Computed values

Compound & Symmetry & Functional & Single-axis rms displacement u_rms (Fe, 298 K) [Å] & Single-axis rms displacement u_rms (Si, 298 K) [Å] \\
\hline
FeSi & Pm-3m & r2SCAN & 0.051 & 0.057 \\